Computed values

Compound & Symmetry & System & Theory & Remark & Result \\
\hline
PtZnGe & Pnma & (101) surface & r2SCAN & - & specific surface energy 0.68 J/m2 \\
V$_2$SiO$_5$ & I4$_1$/amd & (001) surface & r2SCAN & may be polar & specific surface energy 2.21 J/m2 \\
ordered Hg$_{0.75}$Cd$_{0.25}$Te & P-43m & - & HSE06 & without spin-orbit coupling & calculated band-gap energy 0.33 eV \\
YIrGe & Pnma & - & r2SCAN & - & average volume per atom 18.8 Å³ per atom \\